## solid In2(C4H7O3)2(Me)4 (C4H7O3 has SMILES COC(=O)C(C)[O-]), molecular crystal, space group P21
r2SCAN-D4//rev-vdW-DF2 results
remark: the same calculation in rev-vdW-DF2 missed its lab check on differences between like compounds; melting and decomposition are ignored; this method overstates metal-organics' vapor pressures, on average over tenfold
base-10 logarithm of the vapor pressure in Pa at 25 °C: -1.2
base-10 logarithm of the vapor pressure in Pa at 50 °C: 0.5
base-10 logarithm of the vapor pressure in Pa at 100 °C: 3.1
base-10 logarithm of the vapor pressure in Pa at 150 °C: 5.1
sublimation temperature T_sub at a vapour pressure of 1 mmHg: 353 K

## alpha-quartz SiO2, point defect Cd(Si), charge -1, spin 1/2, about C1 symmetry
DD-PBE0 on HSE06 geometries results
total spin population on the Cd atoms: 0.00 electrons
total spin population on the O atoms: 1.00 electrons
total spin population on the Si atoms: 0.00 electrons